compound	system	method	remark	result
reaction SiBr2Cl* → SiBrCl* + Br* on Si-terminated ZrSi2(021) (axes c < a < b)	-	harmonic transition-state theory on optB88-vdW//rev-vdW-DF2	the same calculation in rev-vdW-DF2 missed its lab check on barriers	base-10 logarithm of the forward reaction rate constant in s⁻¹ at 200 °C 10.8; base-10 logarithm of the forward reaction rate constant in s⁻¹ at 300 °C 11.0; base-10 logarithm of the forward reaction rate constant in s⁻¹ at 400 °C 11.3; log₁₀(k_−1/s⁻¹), reverse step, per site with θ = 1 for each reacting adsorbate, T = 300 °C 4.7
surface reaction MoO2F2* + Zn* ⟶ MoO2F* + ZnF* on the Mo(110) slab	-	harmonic transition-state theory on r²SCAN+rVV10//rev-vdW-DF2	the same calculation in rev-vdW-DF2 missed its lab check on barriers; the saddle is only one stage's, and another may be higher; a lower path, on which other bonds change too, may exist; the barrier may be too low, as DFT didn't follow the whole path; DFT didn't follow the whole path	log10 k_fwd (s⁻¹ per site, unit coverages) at 200 °C 4.6; log10 k_fwd (s⁻¹ per site, unit coverages) at 300 °C 6.2; log10 k_fwd (s⁻¹ per site, unit coverages) at 400 °C 7.4; log₁₀(k_−1/s⁻¹), reverse step, per site with θ = 1 for each reacting adsorbate, T = 300 °C 5.4
formation of EtCp_ads and H_ads from EtCpH_ads on the Ir(211) slab	EtCpH: 1-ethylcyclopentadiene	harmonic transition-state theory on r²SCAN+rVV10//rev-vdW-DF2	the same calculation in rev-vdW-DF2 missed its lab check on barriers	base-10 logarithm of the forward reaction rate constant in s⁻¹ at 200 °C 6.9; base-10 logarithm of the forward reaction rate constant in s⁻¹ at 300 °C 8.0; base-10 logarithm of the forward reaction rate constant in s⁻¹ at 400 °C 8.8; log₁₀(k_−1/s⁻¹), reverse step, per site with θ = 1 for each reacting adsorbate, T = 300 °C 3.4; log10 of the reaction probability per incident gas molecule at 300 °C 0.0
the reaction cyclo[CH(O)CH2CH2CHCHCH2CH2CH]* → cyclo[CCH2CH2CH(O)CHCH2CH2CH]* + H* on Ru(0001)	-	harmonic transition-state theory on optB88-vdW//rev-vdW-DF2	the same calculation in rev-vdW-DF2 missed its lab check on barriers	base-10 logarithm of the forward reaction rate constant in s⁻¹ at 200 °C 12.1; base-10 logarithm of the forward reaction rate constant in s⁻¹ at 300 °C 12.3; base-10 logarithm of the forward reaction rate constant in s⁻¹ at 400 °C 12.5; log₁₀(k_−1/s⁻¹), reverse step, per site with θ = 1 for each reacting adsorbate, T = 300 °C 7.8
reaction NH* + O* → OH* + N* on Al-terminated θ-CuAl2(001)	-	harmonic transition-state theory on RPBE//rev-vdW-DF2	-	log10 k_fwd (s⁻¹ per site, unit coverages) at 200 °C -6.3; log10 k_fwd (s⁻¹ per site, unit coverages) at 300 °C -2.9; log10 k_fwd (s⁻¹ per site, unit coverages) at 400 °C -0.5; log₁₀(k_−1/s⁻¹), reverse step, per site with θ = 1 for each reacting adsorbate, T = 300 °C 7.7
reaction W((CH3)3CN)(N(CH3)2)* → W((CH3)3CN)* + N(CH3)2* on Si-terminated tetragonal WSi2(112)	-	harmonic transition-state theory on RPBE//rev-vdW-DF2	-	base-10 logarithm of the forward reaction rate constant in s⁻¹ at 200 °C 10.8; base-10 logarithm of the forward reaction rate constant in s⁻¹ at 300 °C 11.2; base-10 logarithm of the forward reaction rate constant in s⁻¹ at 400 °C 11.6; log₁₀(k_−1/s⁻¹), reverse step, per site with θ = 1 for each reacting adsorbate, T = 300 °C 4.9
the reaction Ni(tmeda)Cl2* + AlH3* → Ni(tmeda)Cl* + AlH3Cl* on Al/Ni-terminated NiAl(110)	tmeda: tetramethylethylenediamine	harmonic transition-state theory on rev-vdW-DF2	this method missed its lab check on barriers; the saddle has no imaginary mode on a rigid slab; further bonds break past the saddle	log10 k_fwd (s⁻¹ per site, unit coverages) at 200 °C 12.7; log10 k_fwd (s⁻¹ per site, unit coverages) at 300 °C 12.8; log10 k_fwd (s⁻¹ per site, unit coverages) at 400 °C 12.8; log₁₀(k_−1/s⁻¹), reverse step, per site with θ = 1 for each reacting adsorbate, T = 300 °C -0.3
the reaction CH2CH* → C2H2* + H* on Si-terminated TiSi(210) (axes b < c < a)	-	harmonic transition-state theory on rev-vdW-DF2	this method missed its lab check on barriers	base-10 logarithm of the forward reaction rate constant in s⁻¹ at 200 °C 5.9; base-10 logarithm of the forward reaction rate constant in s⁻¹ at 300 °C 7.1; base-10 logarithm of the forward reaction rate constant in s⁻¹ at 400 °C 8.0; log₁₀(k_−1/s⁻¹), reverse step, per site with θ = 1 for each reacting adsorbate, T = 300 °C 6.8
dissociation of adsorbed AlHBr2 into AlBr2* and H* on Al-terminated Al3Ta(110)	-	harmonic transition-state theory on rev-vdW-DF2	this method missed its lab check on barriers	base-10 logarithm of the forward reaction rate constant in s⁻¹ at 200 °C 6.4; base-10 logarithm of the forward reaction rate constant in s⁻¹ at 300 °C 7.7; base-10 logarithm of the forward reaction rate constant in s⁻¹ at 400 °C 8.7; log10 of the reaction probability per incident gas molecule at 300 °C 0.0
reaction SiHOC(CH3)(CHC(CH3)(O))* → acac* + SiH* on Ni/Si-terminated NiSi(010) (axes b < a < c)	acac: acetylacetonate	harmonic transition-state theory on optB88-vdW//rev-vdW-DF2	the same calculation in rev-vdW-DF2 missed its lab check on barriers	base-10 logarithm of the forward reaction rate constant in s⁻¹ at 200 °C 12.1; base-10 logarithm of the forward reaction rate constant in s⁻¹ at 300 °C 12.2; base-10 logarithm of the forward reaction rate constant in s⁻¹ at 400 °C 12.3; log₁₀(k_−1/s⁻¹), reverse step, per site with θ = 1 for each reacting adsorbate, T = 300 °C 7.4
the reaction OC(O)CC(O)CFO* → OC(O)CC(O)CO* + F* on Cu(111)	-	harmonic transition-state theory on rev-vdW-DF2	this method missed its lab check on barriers; a lower path, on which other bonds change too, may exist	base-10 logarithm of the forward reaction rate constant in s⁻¹ at 200 °C 1.3; base-10 logarithm of the forward reaction rate constant in s⁻¹ at 300 °C 3.5; base-10 logarithm of the forward reaction rate constant in s⁻¹ at 400 °C 5.1; log₁₀(k_−1/s⁻¹), reverse step, per site with θ = 1 for each reacting adsorbate, T = 300 °C 6.8
reaction MoCl4* + SiH3* → MoCl3* + SiH3Cl* on Si-terminated hexagonal MoSi2(10-11)	-	harmonic transition-state theory on r²SCAN+rVV10//rev-vdW-DF2	the same calculation in rev-vdW-DF2 missed its lab check on barriers; the surface itself rearranges; a much lower path may exist; further bonds break past the saddle	log10 k_fwd (s⁻¹ per site, unit coverages) at 200 °C -8.0; log10 k_fwd (s⁻¹ per site, unit coverages) at 300 °C -4.4; log10 k_fwd (s⁻¹ per site, unit coverages) at 400 °C -2.0; log₁₀(k_−1/s⁻¹), reverse step, per site with θ = 1 for each reacting adsorbate, T = 300 °C -3.7
bond cleavage in CH2C* yielding CHC* and H* on the Mo/N-terminated (001) facet of β-phase Mo2N	-	harmonic transition-state theory on optB88-vdW//rev-vdW-DF2	the same calculation in rev-vdW-DF2 missed its lab check on barriers; the program warned about an electronic state	base-10 logarithm of the forward reaction rate constant in s⁻¹ at 200 °C 5.8; base-10 logarithm of the forward reaction rate constant in s⁻¹ at 300 °C 7.1; base-10 logarithm of the forward reaction rate constant in s⁻¹ at 400 °C 8.0; log₁₀(k_−1/s⁻¹), reverse step, per site with θ = 1 for each reacting adsorbate, T = 300 °C 9.0
dissociation of adsorbed CH3C into CH2C* and H* on Si-terminated TaSi2(10-12)	-	harmonic transition-state theory on r²SCAN+rVV10//rev-vdW-DF2	the same calculation in rev-vdW-DF2 missed its lab check on barriers	base-10 logarithm of the forward reaction rate constant in s⁻¹ at 200 °C 5.1; base-10 logarithm of the forward reaction rate constant in s⁻¹ at 300 °C 6.4; base-10 logarithm of the forward reaction rate constant in s⁻¹ at 400 °C 7.4; log₁₀(k_−1/s⁻¹), reverse step, per site with θ = 1 for each reacting adsorbate, T = 300 °C 6.5
the reaction SiH2I* → SiHI* + H* on Si/Ti-terminated C54-TiSi2(131) (axes a < b < c)	-	harmonic transition-state theory on RPBE//rev-vdW-DF2	the barrier may be too low, as DFT didn't follow the whole path	base-10 logarithm of the forward reaction rate constant in s⁻¹ at 200 °C 8.1; base-10 logarithm of the forward reaction rate constant in s⁻¹ at 300 °C 8.9; base-10 logarithm of the forward reaction rate constant in s⁻¹ at 400 °C 9.5; log₁₀(k_−1/s⁻¹), reverse step, per site with θ = 1 for each reacting adsorbate, T = 300 °C 7.2
Al(CH3)Cl2(ads) → Al(CH3)Cl(ads) + Cl(ads) on the Rh(111) surface	-	harmonic transition-state theory on rev-vdW-DF2	this method missed its lab check on barriers	base-10 logarithm of the forward reaction rate constant in s⁻¹ at 200 °C 11.8; base-10 logarithm of the forward reaction rate constant in s⁻¹ at 300 °C 12.0; base-10 logarithm of the forward reaction rate constant in s⁻¹ at 400 °C 12.1; log₁₀(k_−1/s⁻¹), reverse step, per site with θ = 1 for each reacting adsorbate, T = 300 °C 10.0; log10 of the reaction probability per incident gas molecule at 300 °C 0.0